Calculated properties

## Sc<sub>4</sub>Ta<sub>2</sub>C<sub>5</sub> in No. 12, O at infinite dilution
DFT (r2SCAN) results
enthalpy of solution of O substituting for C: -7.78 eV
ΔH<sub>sol</sub>(O on C site) at saturation: -0.94 eV
relaxation volume of O on the C site: -6.5 Å³